DFT results

vanadium pentoxide (V2O5) in P2_1/m by r²SCAN+U+rVV10 → shear modulus G 27 GPa, Young's modulus 67 GPa